{"formula": "InAs (indium arsenide)", "sg": "F-43m, #216", "case": "shear displacement of 1/6[11-2] across the (111) slip plane, glide set, free-electron concentration of 2×10²⁰ cm⁻³", "xc": "PBEsol on r2SCAN geometries", "remark": "not checked against measurements", "unstable stacking fault energy γ_usf with relaxation only normal to the slip plane [mJ/m²]": 1037, "GSFE at full slip (normal relaxation only) [mJ/m²]": 34.7}
{"formula": "model native oxide of Mo: a-MoO3, 4.1 OH nm⁻²", "case": "reaction [C4H9O3P]H* + HfCl4 → [C4H9O3P]HfCl3* + HCl at a full inhibitor layer of butylphosphonic acid (bound by BuPO3H2 + OH* → PC4H10O3* + H2O; 3.4 per nm²), less one molecule per cell,, 1.46 nm² surface unit cell", "xc": "r2SCAN+rVV10", "remark": "not checked against measurements; a structure isn't fully relaxed; from a constrained structure, not a true saddle; one patch of a glass that a learned potential made; the reference layer relaxed to a lower form", "apparent activation energy relative to the separated reactants [eV]": -0.84, "activation energy Ea referenced to the adsorbed state [eV]": 0.52}
{"formula": "amorphous In-Ga-O with In:Ga = 3:1", "case": "In atom (bonded to 6 O; to 5 O without the defect; 3.88 Å from the defect) at interstitial H (charge +1; as a hydroxyl; nearest metals In at 2.6 Å, In at 2.7 Å, In at 2.8 Å, In at 2.9 Å and In at 3.0 Å)", "xc": "HSE06 on r2SCAN geometries", "remark": "such values missed their lab check, which had only other elements; a learned potential made the glass; includes a lasting rearrangement of the glass", "C_Q (e²qQ/h) of ¹¹⁵In [MHz]": 301}
{"formula": "AlN (wurtzite), Zn content 12.5% and Ge content 12.5% of cation sites", "case": "stress-free, Al36Zn6Ge6N48 SQS supercell, one configuration", "xc": "HSE06", "remark": "not checked against measurements", "cell length a [angstrom]": 3.127, "c [angstrom]": 5.034}
{"formula": "180° domain boundary on (10-10) in wurtzite Al0.583In0.417N", "case": "IDB* zigzag inversion boundary, a single random decoration of 216 lattice sites", "xc": "HSE06 on r2SCAN+rVV10 geometries", "remark": "not checked against measurements", "domain wall formation energy per unit area [mJ/m²]": 239}
{"formula": "oxygen vacancy in Mo(110)/a-Al2O3/Mo(110) stack", "case": "in amorphous Al2O3, 5.7 Å from the outermost electrode layer at interface 2, site with 2 Al nearest neighbours, areal density 8.9×10¹³ cm⁻²", "xc": "HSE06", "remark": "one site in one model", "charge state adopted at the electrode's Fermi energy [e]": 0.00, "Bader electron transfer from the defect to the electrode": 0.00, "shortest cross-vacancy Al-Al distance [angstrom]": 2.74}
{"formula": "an isolated pair of neutral Li and Fe atoms", "case": "lowest electronic state found, classical scattering by the repulsive part of the potential, Fe striking Li at rest, by laboratory energy", "xc": "scalar-relativistic r2SCAN", "remark": "not checked against measurements", "nuclear stopping power per unit atomic number density at 905 eV [eV Å²]": 258, "nuclear stopping power per unit atomic number density at 2714 eV [eV Å²]": 389, "nuclear stopping power per unit atomic number density at 9047 eV [eV Å²]": 530, "nuclear stopping power per unit atomic number density at 27140 eV [eV Å²]": 602}
{"formula": "NiSi (nickel monosilicide)", "sg": "Pnma, #62", "case": "substrate-free layer, 0.5 nm thick, parallel to the (010) plane, number of atomic layers N = 3", "xc": "r2SCAN", "remark": "not checked against measurements", "energy per atom relative to the bulk crystal at 0 K [eV/atom]": 0.585, "excess energy per unit nominal surface area at 0 K [J/m2]": 1.97}
{"formula": "rhombohedral bismuth telluride", "case": "point defect As_Te, Wyckoff position 6c, coordinated by 3 Bi and 2 Te at 3.36 Å on average", "xc": "DD-RSH-CAM + a hydrogenic model with r2SCAN's band mass", "remark": "spin-orbit coupling matters here, and is left out; this method missed its lab check", "(0/1-) acceptor level above the valence band [eV]": 0.00, "(0/1-) acceptor level below the conduction band [eV]": 0.70}
{"formula": "beta-gallium oxide", "sg": "C2/m, #12", "case": "point defect P_Ga, Ga tetrahedral site, q = +2, defect density 1e20 cm⁻³, without phonon–carrier scattering", "xc": "HSE06 (partly with r2SCAN force constants) + T-matrix and Boltzmann transport", "remark": "the same calculation in r2SCAN missed its lab check on dopants that give free carriers; the defect's scattering is probably a little low", "⟨τph-def⁻¹⟩ at 1.5 THz [ns⁻¹]": 4.2, "⟨τph-def⁻¹⟩ at 2 THz [ns⁻¹]": 19, "⟨τph-def⁻¹⟩ at 3 THz [ns⁻¹]": 83, "⟨τph-def⁻¹⟩ at 4 THz [ns⁻¹]": 99, "⟨τph-def⁻¹⟩ at 6 THz [ns⁻¹]": 98}
{"formula": "clean (100)-oriented TiN surface", "case": "reaction BuCCH → C6H9* + H* (by C-H scission, with the H going to the surface's N; BuCCH = 1-hexyne), 1.16 nm² surface unit cell", "xc": "r2SCAN+rVV10", "bond distance of the new H-N bond in the final state [angstrom]": 1.04}
{"formula": "amorphous InGaZnO4", "case": "Zn atom (bonded to 4 O; to 5 O without the defect; 2.50 Å from the defect) at an O vacancy holding one H (charge -1; as H on metal; the missing O was bonded to 2 Ga and 1 Zn; nearest metals Ga at 1.9 Å, Zn at 2.5 Å, Ga at 2.9 Å, Ga at 3.1 Å and In at 3.6 Å)", "xc": "r2SCAN", "remark": "such values missed their lab check; a learned potential made the glass; metals trap two of the electrons, and in HSE06 such forms are almost never as stable as charge +1; includes a lasting rearrangement of the glass", "⁶⁷Zn C_Q [MHz]": 21.9, "asymmetry parameter η of the electric field gradient tensor": 0.43}
{"formula": "COS adsorbed on the clean α-Al2O3(0001) surface", "case": "molecularly adsorbed at 0.73 per nm²", "xc": "r2SCAN+rVV10", "surface distortion energy [eV]": 2.36, "adsorbate deformation energy [eV]": 2.34, "interaction energy between the deformed adsorbate and the deformed surface [eV]": -6.20, "nonlocal correlation contribution to the adsorption energy (dispersion) [eV]": -0.24, "zero-point energy change upon adsorption (ΔZPE) [eV]": 0.08, "highest harmonic wavenumber of the adsorbate [cm-1]": 1575}
{"formula": "formation of CH2C* and H* from adsorbed CH2CH on (010)-oriented ScSi with Sc/Si surface termination (Miller indices for c < a < b)", "xc": "rev-vdW-DF2", "remark": "not checked against measurements", "ΔE_rxn (species adsorbed separately) [eV]": 0.12}
{"formula": "an isolated pair of neutral V and Au atoms", "case": "lowest electronic state found", "xc": "scalar-relativistic r2SCAN", "energy gap between the two lowest electronic configurations found at 1 Å [eV]": 0.97, "energy gap between the two lowest electronic configurations found at 1.1 Å [eV]": 0.78, "energy gap between the two lowest electronic configurations found at 1.2 Å [eV]": 0.27, "energy gap between the two lowest electronic configurations found at 1.3 Å [eV]": 0.25, "energy gap between the two lowest electronic configurations found at 1.4 Å [eV]": 0.69, "energy gap between the two lowest electronic configurations found at 1.5 Å [eV]": 0.73}
{"formula": "the aqueous oxidation of the Si-C bond of SiF3-CH3 (a cluster model of a low-k organosilicate) by peracetic acid", "case": "3 further explicit waters, etchant at 1 mol/L, multistep oxidation", "xc": "r2SCAN-D4/SMD//B3LYP-D4", "remark": "this method missed its lab check", "ΔG‡ at 25 °C (maximum rise in G from the reactants or any prior minimum) [kJ/mol]": 76.5, "log10 of the Eyring rate constant per bond (s⁻¹) at 25 °C and 1 M etchant": -0.6}